DFT results

Task: estimate the DFT (r2SCAN) result for ZrZn3 in P63/mmc.
Answer: elastic constant C$_{11}$ 152 GPa, elastic constant C$_{12}$ 102 GPa, elastic constant C$_{13}$ 75.6 GPa, elastic constant C$_{33}$ 200 GPa and elastic constant C$_{44}$ 56.1 GPa

Task: estimate the DFT (r2SCAN) result for AlMn$_{2}$Si in No. 47.
Answer: elastic constant C$_{44}$ 101 GPa, elastic constant C$_{55}$ 54.8 GPa and elastic constant C$_{66}$ 102 GPa

Q: What does r²SCAN+rVV10 give for MnCa$_{5}$Se$_{6}$ in No. 12?
A: The elastic constant C$_{46}$ is 8.1 GPa.

Q: What does DFT (r2SCAN) give for CoMoTiHf in No. 99?
A: The elastic constant C$_{11}$ is 235 GPa, the elastic constant C$_{12}$ is 139 GPa, the elastic constant C$_{13}$ is 102 GPa, the elastic constant C$_{33}$ is 277 GPa, the elastic constant C$_{44}$ is 54.4 GPa and the elastic constant C$_{66}$ is 65.1 GPa.